First-principles data

wurtzite Si0.5Ge0.5 (No. 186), biaxially strained by +3.6% in the (0001) plane by GFN1-xTB (tight binding) => energy relative to the unstrained cell 27.73 meV/atom, mean in-plane stress, positive in tension 4.908 GPa